Calculated properties

When cubic AlCoNiRu [F4̄3m, cubic] is calculated with PW91 (remark: doubtful: it includes the strain energy of another functional's geometry), the formation energy is -0.2 eV per atom. When monoclinic C₃Ge₃Sn₈ [Cm, monoclinic] is calculated with DFT-LDA (remark: doubtful: it includes the strain energy of another functional's geometry), the formation energy is 0.8 eV per atom.